Calculated properties

crystal  space group  case  functional  remark  smallest-magnitude principal value of the ¹⁷O hyperfine tensor [MHz]  ¹⁷O A-tensor eigenvalue of intermediate magnitude [MHz]  ¹⁷O principal hyperfine coupling constant (largest in magnitude) [MHz]  core-polarization contribution to the ¹⁷O isotropic hyperfine coupling constant [MHz]
α-Al2O3  #167  Cu_i–Ga_Al, charge 0, spin 1/2, about C3 symmetry, nucleus: O with 3 Al at 1.84 to 2.04 Å and 1 Ga at 1.92 Å, 1.92 Å from the atom with the most spin, mean of 3 alike  HSE06  this charge is never the stable one  -33.5  -33.7  -50.9  3.93
baddeleyite-type HfO2  -  Sc_Hf–Sc_Hf, charge -1, spin 1/2, about C1 symmetry, nucleus: O with 2 Hf at 2.03 to 2.11 Å and 1 Sc at 2.06 Å, 2.81 Å from the atom with the most spin  HSE06  this charge is never the stable one  -0.33  -0.64  -20.0  5.37